According to AM05, an indium-for-zinc substitution (In_Zn) in ZnMg5Se6 (P4/mmm, tetragonal) (substitution level 1/4) has a theoretical HOMO-LUMO gap of 0.000 eV.
At the DFT (PBE) level, Al substituting for Hg (site 1 of 2) in Hg2Mg2S3Se (P3m1) (25% Al) shows a theoretical HOMO-LUMO gap of 0.000 eV.
At the DFT-LDA level, an indium-for-zinc substitution (In_Zn) in ordered Cd0.5Zn0.5O (P3m1, trigonal) (substitution level 1/9) shows a theoretical HOMO-LUMO gap of 0.000 eV.
According to HSE06 hybrid DFT, Pb substituting for In in In4Sb3As (P-43m) (1 in 16) has a theoretical HOMO-LUMO gap of 0.000 eV and a maximum local spin moment of 0.036 μ_B.
At the DFT-LDA level, a neutral sulfur vacancy defect (v_S) (site 1 of 3) in ordered Sn0.5Ge0.5S1.5Se0.5 (P3m1, trigonal) (calculated in a cell of 24 atoms) shows a theoretical HOMO-LUMO gap of 0.000 eV.
At the PBE+D3(BJ) level, InAlAsBi (R3m, rhombohedral) shows a theoretical HOMO-LUMO gap of 0.000 eV.
At the DFT (PBE) level, a neutral zinc vacancy defect (v_Zn) (next to 4 Te) in ordered Hg0.6Zn0.4Se0.2Te0.8 (Cm, monoclinic) (calculated in a cell of 30 atoms) shows a theoretical HOMO-LUMO gap of 0.000 eV.
According to DFT-LDA, an arsenic-for-selenium substitution (As_Se) (site 4 of 4) in In3SbS2Se4 (Cm, monoclinic) (8.33% As substitution) has a theoretical HOMO-LUMO gap of 0.000 eV.